First-principles data

When a free-standing (110) film of 6 cation layers cut from rutile (P42/mnm) TiO2 (2×1 cell, bare, doped with 2 Nd for Ti and 1 O vacancy per 38 Å² cell, dopants in the second cation layer) is calculated with r2SCAN+rVV10 (remark: not checked against measurements), the solution energy (taking up hexagonal Nd2O3 and giving off rutile TiO2) is 0.604 eV per Nd and the dopant-induced shift in the vacuum-level step ΔE_vac (dopant side minus far side) is 0.17 eV.